Computed values

| Formula | System | Theory | Remark | Adsorption energy of the intact molecule, negative when bound [eV] |
|---|---|---|---|---|
| amorphous SiO2 with 4.1 OH per nm², carrying the product of O-H* + RuCp2 → O-Ru(C5H5)* + CpH | H2 adsorbed, surface cell area 1.45 nm² | r2SCAN+rVV10 | not checked against measurements; one patch of a glass that a learned potential made; the precursor's own reaction is doubtful; the slab has a lower form | -0.39 |